Simulation summary

the dissociation of adsorbed (CH3)3CNH2 into adsorbed CH3C(CH2)(CH3)NH2 and H on Cl-precovered Ir(111) (6.8 Cl atoms per nm²) (1.03 nm² surface supercell) was studied in harmonic transition-state theory on rev-vdW-DF2 (remark: this method missed its lab check on clean surfaces' barriers; may be too fast, as any rise to the separated fragments isn't counted), where its log10 of the forward rate constant in s⁻¹ (200 °C) equals 6.9, its log10 of the forward rate constant in s⁻¹ (300 °C) equals 7.8 and its log10 of the forward rate constant in s⁻¹ (400 °C) equals 8.5. Within r²SCAN+rVV10, the reaction Si-O + NH3 → Si-NH2 + H-O of one molecule with one Si-O bond in densified form of amorphous SiO2 (site-averaged over 3 representative bonds) (remark: barely checked against measurements; the glass is a bond-switching model; probably about 0.2 eV too low, to judge by coupled cluster on molecules; at some sites the attacked bond doesn't fully break; at some sites a higher saddle may lie on the way; at some sites it includes the molecule's move from another atom, where it may react more easily) is found to have an activation barrier (from the molecule's lowest state beside the bond) of 2.13 eV. Within r²SCAN-D4/SMD//B3LYP-D4, the aqueous-phase reaction between H2O2 and SiF(OH)2(CH2SiH3) forming H2O and SiF(OH)2(OCH2SiH3) (non-ionized species at 1 mol·L⁻¹ in pure water, solvent not modeled explicitly) (remark: checked against only a few measurements) is found to have a Gibbs energy of reaction at 25 °C of -296.7 kJ/mol. Within r²SCAN+rVV10, an isolated Ni adatom on free-standing single-layer antimonene (β phase) (remark: such values missed their lab check) is found to have a transition level above valence band (0/-1) of 1.70 eV, a transition level below conduction band (0/-1) of -0.20 eV and a transition level relative to the vacuum level (0/-1) of -3.37 eV. A Cr substitutional on Sn in rutile SnO2 [P42/mnm, No. 136] (charge +2, spin 1, about C2v symmetry, nucleus: Sn with 6 O at 2.05 to 2.13 Å, 3.16 Å from the atom with the most spin, mean of 2 alike) was studied in DD-PBE0 on HSE06 geometries (remark: the isotropic part lacks core polarization), where its isotropic ¹¹⁹Sn hyperfine coupling a equals -201 MHz and its axial ¹¹⁹Sn hyperfine coupling b (A∥ = a + 2b) equals -6.14 MHz. the reaction of the F⁻ anion with Si(OSiH3)F2–OSiH3 (model compound for SiO2) that cleaves the Si–O linkage in water (no additional explicit H2O molecules, 1 mol/L etchant, associative route) was studied in DLPNO-CCSD(T)/CBS//B3LYP-D4 plus ωB97M-V/SMD solvation (remark: this method missed its lab check; no saddle was found, so a constrained structure stands in for it; in ωB97M-V/SMD it lies below a neighboring minimum, so is no barrier from that side; with so few waters the separated reactants lie too high, so the etchant seems too reactive), where its Gibbs energy of the second transition state relative to the separated reactants (Si-O breaks, 25 °C) equals 23.6 kJ/mol. Within HSE06 on r²SCAN geometries, an O atom (bonded to 3 In and 1 Zn; 3.88 Å from the defect) at an O vacancy (charge +2; the missing O was bonded to 1 In and 3 Zn; nearest metals Zn at 2.2 Å, Zn at 2.2 Å, In at 2.6 Å, Zn at 2.6 Å and Zn at 3.5 Å) in indium zinc oxide (amorphous, 1 In per 3 Zn) (remark: such values missed their lab check; a learned potential made the glass) is found to have a quadrupole coupling C_Q of ¹⁷O of 1.78 MHz. Within r²SCAN+rVV10, polar orthorhombic (Pca21) ZrO2 with Ti on 12.5% of the cation sites ((001)-oriented film at -2% epitaxial strain, biaxial, one Zr28Ti4O64 special quasirandom structure, uniform switching in which polar layers become spacers and vice versa) (remark: not checked against measurements) is found to have a switching barrier of 48.6 meV per formula unit, an energy of the reversed state relative to the start, with the dopants left in place of 0.4 meV per formula unit and a spontaneous polarization (half the charge switched along c) of 62.2 μC/cm². Within B3LYP-D4/C-PCM, the first transition state in the aqueous oxidation of the Si-Si bond of SiH(OH)-Si on an edge of a ten-atom cage cut from silicon and capped with H, as on a (100) face (a cluster model of silicon) by H2O2 with NH3 (3 further explicit waters, etchant at 1 mol/L, its parts already together, multistep oxidation; at this point: Si-O forms) is found to have a Si-Si distance (bond to the leaving group) of 2.391 Å, a magnitude of the imaginary frequency of 127 cm-1, a Si-O distance (forming bond) of 2.389 Å and an angle between the forming bond and the bond to the leaving group of 174 degrees. Within HISS, B on C's site next to Mg on Si's site in 4H-SiC [P63mc] (on the quasi-cubic site of C and the quasi-cubic site of Si, net spin 1 μB at charge -2 and 0 μB at charge -3) (remark: the pair isn't bound at some charges; such barriers missed their lab check, and real ones can be far lower) is found to have a classical capture barrier from the configuration-coordinate curves (electron capture at charge -2) of 0.03 eV and a Marcus capture barrier (electron capture at charge -2) of 0.03 eV. Within r²SCAN ΔSCF, Rh on Ga's site in zinc-blende GaAs [F-43m] (charge +2, atom: As with 1 Rh at 2.37 Å and 3 Ga at 2.52 Å, 2.4 Å from the defect) (remark: such values missed their lab check; one k-point can split like atoms by about 0.3 eV; less sure, as charge may have moved towards the hole) is found to have a core-level As 3d binding-energy shift (relative to the perfect crystal) of 0.63 eV and a final-state (screening) part of the As 3d shift (relative to the perfect crystal) of -0.28 eV. Within r²SCAN+rVV10 on rescaled r²SCAN geometries, N bound to the C vacancy in hexagonal Ta2AlC [P63/mmc, No. 194] (N coordinated by 6 Ta) (remark: not checked against measurements) is found to have a binding energy of interstitial N to the vacancy (positive if they attract, without zero-point energy) of 1.01 eV and a binding energy of interstitial N to the vacancy (positive if they attract, with zero-point energy from r2SCAN) of 1.02 eV.